DFT results

formula  symmetry  case  theory  remark  result
SnAu$_6$Cs$_{12}$  Im$\bar{3}$, no. 204  (100) facet  RPBE  relaxed again to an a axis 7% longer than its try's  RPBE-calculated hydrogen adsorption energy ΔE_H* -0.11 eV
Zn$_{15}$Sm$_2$Li$_2$  R$\bar{3}$m, no. 166  (0001) facet  RPBE  relaxed again to a volume 8% larger than its try's  RPBE-calculated hydrogen adsorption energy ΔE_H* -0.10 eV
InAuNi  Imma, no. 74  (011) facet  RPBE  -  RPBE-calculated hydrogen adsorption energy ΔE_H* -0.28 eV; OH adsorption energy (RPBE) 0.22 eV; relative adsorption energy E$_{ad}$(H) − E$_{ad}$(OH) at the RPBE level -0.50 eV
Pd$_3$Te$_2$  Cmcm, no. 63  (110) facet  RPBE  -  RPBE-calculated hydrogen adsorption energy ΔE_H* 0.02 eV; CO adsorption energy (RPBE) -0.539 eV; relative adsorption energy E$_{ad}$(H) − E$_{ad}$(CO) at the RPBE level 0.56 eV